O adatom on Rh(111) already carrying 4.0 C atoms/nm², lateral cell area: 1.01 nm² | rev-vdW-DF2 | minimum bond length from adsorbed-species oxygen to surface rhodium 1.99 Å